According to r2SCAN, Zr2TaCu6 (P6/mmm) has a plasma frequency of 4.71 eV, a root mean square (RMS) electron velocity on the Fermi surface of 5.36 ×10⁵ m/s, a ρλ of 12.6 ×10⁻¹⁶ Ω m², a minimum plasma energy ħω_p of 3.92 eV, a Drude plasma energy (maximum over directions) of 5.98 eV and a product of resistivity and electron mean free path along the most favourable axis of 8.27 ×10⁻¹⁶ Ω m².

At the r2SCAN level, Mg4Zn2In5 (P2/m) shows a plasma frequency of 7.35 eV, a root mean square (RMS) electron velocity on the Fermi surface of 11.2 ×10⁵ m/s, a ρλ of 10.8 ×10⁻¹⁶ Ω m², a minimum plasma energy ħω_p of 6.67 eV, a Drude plasma energy (maximum over directions) of 8.07 eV and a product of resistivity and electron mean free path along the most favourable axis of 9.41 ×10⁻¹⁶ Ω m².

According to r2SCAN, intermetallic PtCu4Zn3 (Pmma) has a plasma frequency of 6.44 eV, a root mean square (RMS) electron velocity on the Fermi surface of 8.45 ×10⁵ m/s, a ρλ of 10.4 ×10⁻¹⁶ Ω m², a minimum plasma energy ħω_p of 6.05 eV, a Drude plasma energy (maximum over directions) of 6.66 eV and a product of resistivity and electron mean free path along the most favourable axis of 9.73 ×10⁻¹⁶ Ω m².

At the r2SCAN level, Heusler HoCu2In shows a plasma frequency of 5.16 eV, a root mean square (RMS) electron velocity on the Fermi surface of 7.38 ×10⁵ m/s and a ρλ of 14.3 ×10⁻¹⁶ Ω m².

At the r2SCAN level, intermetallic Ba3AgZn (C2/m) shows a plasma frequency of 1.63 eV, a root mean square (RMS) electron velocity on the Fermi surface of 2.26 ×10⁵ m/s, a ρλ of 46.8 ×10⁻¹⁶ Ω m², a minimum plasma energy ħω_p of 1.12 eV, a Drude plasma energy (maximum over directions) of 2.05 eV and a product of resistivity and electron mean free path along the most favourable axis of 32.5 ×10⁻¹⁶ Ω m².

According to r2SCAN, AlRhO4 (I41md) has a plasma frequency of 0.71 eV, a root mean square (RMS) electron velocity on the Fermi surface of 1.15 ×10⁵ m/s, a ρλ of 123 ×10⁻¹⁶ Ω m², a minimum plasma energy ħω_p of 0.57 eV, a Drude plasma energy (maximum over directions) of 0.78 eV and a product of resistivity and electron mean free path along the most favourable axis of 110 ×10⁻¹⁶ Ω m².

According to r2SCAN, barium gold indium germanide (BaAuInGe2) (I4mm) has a plasma frequency of 5.39 eV, a root mean square (RMS) electron velocity on the Fermi surface of 9.49 ×10⁵ m/s, a ρλ of 16.7 ×10⁻¹⁶ Ω m², a minimum plasma energy ħω_p of 4.02 eV, a Drude plasma energy (maximum over directions) of 5.96 eV and a product of resistivity and electron mean free path along the most favourable axis of 14.2 ×10⁻¹⁶ Ω m².

At the r2SCAN level, intermetallic Sc3ZrAl4 (Pmma) shows a plasma frequency of 2.59 eV, a root mean square (RMS) electron velocity on the Fermi surface of 2.92 ×10⁵ m/s, a ρλ of 22.9 ×10⁻¹⁶ Ω m², a minimum plasma energy ħω_p of 2.09 eV, a Drude plasma energy (maximum over directions) of 3.02 eV and a product of resistivity and electron mean free path along the most favourable axis of 16.6 ×10⁻¹⁶ Ω m².

At the r2SCAN level, intermetallic YScGaAl (F-43m) shows a plasma frequency of 3.88 eV, a root mean square (RMS) electron velocity on the Fermi surface of 5.62 ×10⁵ m/s and a ρλ of 20.5 ×10⁻¹⁶ Ω m².

According to r2SCAN, intermetallic Sc5Pd6In (Immm) has a plasma frequency of 4.42 eV, a root mean square (RMS) electron velocity on the Fermi surface of 4.83 ×10⁵ m/s, a ρλ of 13.0 ×10⁻¹⁶ Ω m², a minimum plasma energy ħω_p of 3.80 eV, a Drude plasma energy (maximum over directions) of 5.15 eV and a product of resistivity and electron mean free path along the most favourable axis of 9.99 ×10⁻¹⁶ Ω m².

At the r2SCAN level, intermetallic RuIn4 (Im-3m) shows a plasma frequency of 4.58 eV, a root mean square (RMS) electron velocity on the Fermi surface of 5.85 ×10⁵ m/s and a ρλ of 14.2 ×10⁻¹⁶ Ω m².

According to r2SCAN+rVV10, SrPd2Bi2 (P21/m) has a plasma frequency of 3.95 eV, a root mean square (RMS) electron velocity on the Fermi surface of 5.93 ×10⁵ m/s, a ρλ of 19.9 ×10⁻¹⁶ Ω m², a minimum plasma energy ħω_p of 2.85 eV, a Drude plasma energy (maximum over directions) of 4.40 eV and a product of resistivity and electron mean free path along the most favourable axis of 16.0 ×10⁻¹⁶ Ω m².

At the r2SCAN level, intermetallic Fe9Co7 (Pm-3m) shows a plasma frequency of 6.38 eV, a root mean square (RMS) electron velocity on the Fermi surface of 9.35 ×10⁵ m/s, a ρλ of 12.7 ×10⁻¹⁶ Ω m² and a current spin polarisation P of 89 %.

At the r2SCAN level, lithium germanide (Li9Ge4) (Cmcm) shows a plasma frequency of 3.85 eV, a root mean square (RMS) electron velocity on the Fermi surface of 6.94 ×10⁵ m/s, a ρλ of 23.7 ×10⁻¹⁶ Ω m², a minimum plasma energy ħω_p of 3.43 eV, a Drude plasma energy (maximum over directions) of 4.06 eV and a product of resistivity and electron mean free path along the most favourable axis of 21.6 ×10⁻¹⁶ Ω m².

At the r2SCAN level, intermetallic Ba3Mg2Zn4 (C2/m) shows a plasma frequency of 2.91 eV, a root mean square (RMS) electron velocity on the Fermi surface of 3.83 ×10⁵ m/s, a ρλ of 25.0 ×10⁻¹⁶ Ω m², a minimum plasma energy ħω_p of 2.08 eV, a Drude plasma energy (maximum over directions) of 3.78 eV and a product of resistivity and electron mean free path along the most favourable axis of 15.7 ×10⁻¹⁶ Ω m².

According to r2SCAN, calcium palladium arsenide (Ca3Pd2As4) (C2/m) has a plasma frequency of 3.40 eV, a root mean square (RMS) electron velocity on the Fermi surface of 5.09 ×10⁵ m/s, a ρλ of 25.3 ×10⁻¹⁶ Ω m², a minimum plasma energy ħω_p of 1.85 eV, a Drude plasma energy (maximum over directions) of 4.58 eV and a product of resistivity and electron mean free path along the most favourable axis of 16.4 ×10⁻¹⁶ Ω m².

According to r2SCAN, Ca2Cu2Al (C2/c) has a plasma frequency of 3.79 eV, a root mean square (RMS) electron velocity on the Fermi surface of 4.17 ×10⁵ m/s, a ρλ of 16.1 ×10⁻¹⁶ Ω m², a minimum plasma energy ħω_p of 3.04 eV, a Drude plasma energy (maximum over directions) of 4.84 eV and a product of resistivity and electron mean free path along the most favourable axis of 10.5 ×10⁻¹⁶ Ω m².

At the r2SCAN level, intermetallic CaMnPd6 (P4/mmm) shows a plasma frequency of 4.13 eV, a root mean square (RMS) electron velocity on the Fermi surface of 3.77 ×10⁵ m/s, a ρλ of 13.7 ×10⁻¹⁶ Ω m², a minimum plasma energy ħω_p of 3.29 eV, a Drude plasma energy (maximum over directions) of 4.49 eV and a product of resistivity and electron mean free path along the most favourable axis of 11.3 ×10⁻¹⁶ Ω m².

At the r2SCAN level, intermetallic Ag9In2Bi (P4/mmm) shows a plasma frequency of 6.47 eV, a root mean square (RMS) electron velocity on the Fermi surface of 10.5 ×10⁵ m/s, a ρλ of 12.9 ×10⁻¹⁶ Ω m², a minimum plasma energy ħω_p of 5.67 eV, a Drude plasma energy (maximum over directions) of 6.83 eV and a product of resistivity and electron mean free path along the most favourable axis of 11.7 ×10⁻¹⁶ Ω m².

At the r2SCAN level, intermetallic YRuZn (Pnma) shows a plasma frequency of 3.06 eV, a root mean square (RMS) electron velocity on the Fermi surface of 3.46 ×10⁵ m/s, a ρλ of 19.8 ×10⁻¹⁶ Ω m², a minimum plasma energy ħω_p of 2.17 eV, a Drude plasma energy (maximum over directions) of 3.53 eV and a product of resistivity and electron mean free path along the most favourable axis of 15.1 ×10⁻¹⁶ Ω m².

According to r2SCAN, PdPtAu (P3m1) has a plasma frequency of 6.40 eV, a root mean square (RMS) electron velocity on the Fermi surface of 4.80 ×10⁵ m/s, a ρλ of 7.00 ×10⁻¹⁶ Ω m², a minimum plasma energy ħω_p of 5.87 eV, a Drude plasma energy (maximum over directions) of 6.65 eV and a product of resistivity and electron mean free path along the most favourable axis of 6.18 ×10⁻¹⁶ Ω m².

At the r2SCAN level, La3Ga4Al2 (C2/m) shows a plasma frequency of 3.35 eV, a root mean square (RMS) electron velocity on the Fermi surface of 4.71 ×10⁵ m/s, a ρλ of 21.5 ×10⁻¹⁶ Ω m², a minimum plasma energy ħω_p of 2.81 eV, a Drude plasma energy (maximum over directions) of 3.60 eV and a product of resistivity and electron mean free path along the most favourable axis of 18.9 ×10⁻¹⁶ Ω m².

At the r2SCAN level, Ce2W2N5H (Amm2) shows a plasma frequency of 2.78 eV, a root mean square (RMS) electron velocity on the Fermi surface of 2.37 ×10⁵ m/s, a ρλ of 22.6 ×10⁻¹⁶ Ω m², a minimum plasma energy ħω_p of 1.49 eV, a Drude plasma energy (maximum over directions) of 3.44 eV and a product of resistivity and electron mean free path along the most favourable axis of 17.1 ×10⁻¹⁶ Ω m².

According to r2SCAN, Co3PdAl4 (P4/mmm) has a plasma frequency of 4.15 eV, a root mean square (RMS) electron velocity on the Fermi surface of 5.24 ×10⁵ m/s, a ρλ of 16.4 ×10⁻¹⁶ Ω m², a minimum plasma energy ħω_p of 3.84 eV, a Drude plasma energy (maximum over directions) of 4.29 eV and a product of resistivity and electron mean free path along the most favourable axis of 15.1 ×10⁻¹⁶ Ω m².

According to r2SCAN, intermetallic VCrCo (P4/nmm) has a plasma frequency of 2.93 eV, a root mean square (RMS) electron velocity on the Fermi surface of 2.37 ×10⁵ m/s, a ρλ of 15.4 ×10⁻¹⁶ Ω m², a minimum plasma energy ħω_p of 1.71 eV, a Drude plasma energy (maximum over directions) of 3.38 eV and a product of resistivity and electron mean free path along the most favourable axis of 11.1 ×10⁻¹⁶ Ω m².

According to r2SCAN, intermetallic Ag2ZnAl3 (P4/mmm) has a plasma frequency of 8.20 eV, a root mean square (RMS) electron velocity on the Fermi surface of 11.8 ×10⁵ m/s, a ρλ of 9.00 ×10⁻¹⁶ Ω m², a minimum plasma energy ħω_p of 7.43 eV, a Drude plasma energy (maximum over directions) of 8.56 eV and a product of resistivity and electron mean free path along the most favourable axis of 8.37 ×10⁻¹⁶ Ω m².

According to r2SCAN, cobalt ruthenium indium nitride (Co2RuInN) (P4/mmm) has a plasma frequency of 2.18 eV, a root mean square (RMS) electron velocity on the Fermi surface of 2.45 ×10⁵ m/s, a ρλ of 28.5 ×10⁻¹⁶ Ω m², a minimum plasma energy ħω_p of 1.98 eV, a Drude plasma energy (maximum over directions) of 2.27 eV and a product of resistivity and electron mean free path along the most favourable axis of 27.7 ×10⁻¹⁶ Ω m².

At the r2SCAN level, intermetallic Zr2Co2Al (Cmmm) shows a plasma frequency of 3.09 eV, a root mean square (RMS) electron velocity on the Fermi surface of 3.63 ×10⁵ m/s, a ρλ of 19.9 ×10⁻¹⁶ Ω m², a minimum plasma energy ħω_p of 1.65 eV, a Drude plasma energy (maximum over directions) of 3.65 eV and a product of resistivity and electron mean free path along the most favourable axis of 14.1 ×10⁻¹⁶ Ω m².

At the r2SCAN level, intermetallic TiNb5Pt2 (P-4m2) shows a plasma frequency of 2.71 eV, a root mean square (RMS) electron velocity on the Fermi surface of 2.38 ×10⁵ m/s, a ρλ of 18.2 ×10⁻¹⁶ Ω m², a minimum plasma energy ħω_p of 2.69 eV, a Drude plasma energy (maximum over directions) of 2.72 eV and a product of resistivity and electron mean free path along the most favourable axis of 18.0 ×10⁻¹⁶ Ω m².

At the r2SCAN level, Zr3Mn2Pd (P4/mmm) shows a plasma frequency of 4.84 eV, a root mean square (RMS) electron velocity on the Fermi surface of 4.79 ×10⁵ m/s, a ρλ of 10.7 ×10⁻¹⁶ Ω m², a minimum plasma energy ħω_p of 4.57 eV, a Drude plasma energy (maximum over directions) of 4.97 eV and a product of resistivity and electron mean free path along the most favourable axis of 9.80 ×10⁻¹⁶ Ω m².

According to r2SCAN, intermetallic UCrGa2 (P2_1/m) has a plasma frequency of 0.99 eV, a root mean square (RMS) electron velocity on the Fermi surface of 1.44 ×10⁵ m/s, a ρλ of 78.4 ×10⁻¹⁶ Ω m², a minimum plasma energy ħω_p of 0.74 eV, a Drude plasma energy (maximum over directions) of 1.26 eV and a product of resistivity and electron mean free path along the most favourable axis of 53.2 ×10⁻¹⁶ Ω m².

At the r2SCAN level, scandium chromium cobalt antimonide (ScCrCo2Sb2) (Pmn2_1) shows a plasma frequency of 2.39 eV, a root mean square (RMS) electron velocity on the Fermi surface of 2.86 ×10⁵ m/s, a ρλ of 27.6 ×10⁻¹⁶ Ω m², a minimum plasma energy ħω_p of 1.73 eV, a Drude plasma energy (maximum over directions) of 2.79 eV and a product of resistivity and electron mean free path along the most favourable axis of 17.5 ×10⁻¹⁶ Ω m².